Interstitial B (B(i)) in antimonselite (antimony triselenide) was studied in DD-RSH-CAM, where its r_min(B–Se), charge state q = +3 equals 2.05 Å, its r_min(B–Se), charge state q = +1 equals 2.03 Å and its r_min(B–Se), charge state q = -1 equals 2.03 Å.